{"formula": "otherwise H-covered Al₀.₅Ga₀.₅N(0001) surface", "case": "reaction NH2* + H* → NH3(g) (recombinative desorption) at two neighbouring top atoms (Ga-NH2 and Ga-H), H atop 3 of 4 outermost atoms, 1.02 nm² lateral cell", "xc": "HSE06-D3(BJ)//r²SCAN+rVV10", "remark": "r2SCAN+rVV10 missed its lab check on barriers; one random arrangement of the alloy; the surface rearranged as it relaxed", "forward activation energy Ea (from the initial state) [eV]": 1.92, "reverse energy barrier from the product state before desorption [eV]": 0.56, "overall barrier Eb (biggest climb from any state to a downstream state, up to and including desorption) [eV]": 3.29}
{"formula": "antipolar orthorhombic (Pbca) ZrO2 with La on 6.25% of the cation sites and compensating vacancies on 1.56% of the O sites", "case": "clamped to the polar phase's (001) plane at -2% biaxial strain, in its own lowest orientation, one quasi-random Zr30La2O63 cell", "xc": "HSE06 on r²SCAN+rVV10 geometries", "remark": "not checked against measurements", "energy difference from the polar Pca2_1 film, E − E_film(Pca2_1) [meV per formula unit]": -26.2}
{"formula": "amorphous mixed oxide of indium, gallium and zinc in the atomic proportions 1:3:6", "case": "O atom (bonded to 1 Ga and 3 Zn; 3.91 Å from the defect) at interstitial H (charge +1; as a hydroxyl; nearest metals Ga at 2.4 Å, Ga at 2.5 Å, Zn at 2.8 Å, In at 3.4 Å and Zn at 3.5 Å)", "xc": "r²SCAN", "remark": "such values missed their lab check; a learned potential made the glass", "C_Q (e²qQ/h) of ¹⁷O [MHz]": 2.93, "η (EFG)": 0.66}
{"formula": "amorphous Ga-Zn oxide (Ga:Zn = 2:1)", "case": "Ga atom (bonded to 4 O; 3.84 Å from the defect) at interstitial H (charge -1; as a hydroxyl; nearest metals Ga at 2.4 Å, Ga at 2.6 Å, Ga at 2.9 Å, Zn at 3.0 Å and Ga at 3.1 Å)", "xc": "HSE06 on r²SCAN geometries", "remark": "such values missed their lab check; a learned potential made the glass; metals trap two of the electrons", "gallium-71 quadrupolar coupling C_Q [MHz]": 25.6}
{"formula": "initially clean Al(100) with 3.1 Cl atoms added per nm²", "case": "recoil ejection of AlCl from the surface, kick along the outward normal to the group fragment of 1 Al and 1 Cl as a whole with ligands that it shared with its neighbours, which has 6 Al-Al and 1 Cl-Al bonds to the surface and whose Al lies 3.98 Å below the highest atom, 1.27 nm² cell at 0 K", "xc": "r²SCAN", "remark": "this method missed its lab check on differences between elements' cohesive energies", "frozen-atom removal energy (to take neutral fragment of 1 Al and 1 Cl far away with every atom frozen) [eV]": 3.31}
{"formula": "wurtzite Al₀.₆₇Sc₀.₃₃N(0001) capacitor with short-circuited Pt(111) electrodes", "case": "8 cation planes thick, ordered alloy with zigzag chains of the rarer cation, fcc Pt strained to fit the film, abrupt single-domain model, polarized from bottom to top, with one added H atom in the layer of cation plane 6 from the bottom, one per 55 Å², neutral cell, planes counted from the interface that the polarization points away from", "xc": "r²SCAN+rVV10", "remark": "not checked against measurements", "mean QTAIM charge of the cations in cation plane 1 [e]": 2.23, "mean QTAIM charge of the cations in cation plane 2 [e]": 2.23, "mean QTAIM charge of the cations in cation plane 3 [e]": 2.23, "mean QTAIM charge of the cations in cation plane 4 [e]": 2.23, "mean QTAIM charge of the cations in cation plane 5 [e]": 2.23, "mean QTAIM charge of the cations in cation plane 6 [e]": 2.23}
{"formula": "hexagonal niobium diboride (NbB₂)", "sg": "P6/mmm, #191", "case": "interstitial O (Oᵢ), p(O₂) = 1 bar, compound formation neglected", "xc": "RPBE on rescaled r²SCAN geometries", "remark": "not checked against measurements; the real crystal is probably full of vacancies, unlike this ideal one", "base-10 logarithm of the solid solubility of oxygen at 100 °C in atoms per matrix atom": -34.4, "base-10 logarithm of the solid solubility of oxygen at 400 °C in atoms per matrix atom": -21.2, "base-10 logarithm of the solid solubility of oxygen at 800 °C in atoms per matrix atom": -15.1}
{"formula": "MoSi2", "sg": "I4/mmm", "case": "Be on Si's site", "xc": "r²SCAN", "remark": "not checked against measurements; may not be converged with the cell's size", "defect formation energy of dissolved Be, chemical potentials fixed by bulk Be and bulk Si [eV]": 0.47}
{"formula": "bulk InP (F-43m) in which 1.56% of the phosphorus sites are occupied by nitrogen (impurity density 3.1×10²⁰ cm⁻³)", "case": "periodic impurity array (q = 0), undoped r2SCAN+rVV10 latt. params., w/o SOC", "xc": "LAK on r²SCAN geometries", "remark": "not checked against measurements", "free-carrier-to-dopant ratio n_free/N_dop (carriers in host bands)": 0.00}
{"formula": "elementary step CH₃C(CH₂)(CH₃)NH₂* + O* → CH₃C(CH)(CH₃)NH₂* + OH* on W(110)", "xc": "harmonic transition-state theory on rev-vdW-DF2", "remark": "this method missed its lab check on barriers", "base-10 logarithm of the per-site forward rate constant in s⁻¹ at 200 °C and unit coverages": 0.1, "base-10 logarithm of the per-site forward rate constant in s⁻¹ at 300 °C and unit coverages": 2.4, "base-10 logarithm of the per-site forward rate constant in s⁻¹ at 400 °C and unit coverages": 4.0, "log10 kb (s⁻¹ per site, unit coverages) at 300 °C": 6.8}
{"formula": "amorphous oxide of Ga and Zn in the atomic ratio 1:1", "case": "O atom (bonded to 1 Ga and 3 Zn; 3.85 Å from the defect) at an O vacancy with one H 2.2 Å away (charge -1; as H on metal; the missing O was bonded to 1 Ga and 3 Zn; the metals nearest to the vacant site are Ga at 1.5 Å, Zn at 1.7 Å, Zn at 1.8 Å, Zn at 2.0 Å and Ga at 3.3 Å)", "xc": "r²SCAN", "remark": "such values missed their lab check; a learned potential made the glass; metals trap two of the electrons", "C_Q (e²qQ/h) of ¹⁷O [MHz]": -3.11, "η (EFG)": 0.50}
{"formula": "H* on Cl-precovered, Al/Ir-terminated IrAl(110) (8.8 Cl/nm²)", "case": "1.02 nm² of surface per periodic cell", "xc": "r²SCAN+rVV10//rev-vdW-DF2", "remark": "the same calculation in rev-vdW-DF2 missed its lab check on clean surfaces; the surface itself rearranges", "formation energy relative to H₂(g) [eV]": -0.28, "E_ads − E_ads(clean surface), positive if weaker [eV]": 0.45}